{"formula": "Ca2Sb2Te2S3", "sg": "P-3m1", "xc": "r2SCAN+rVV10", "net moment [μB per atom]": 0.0}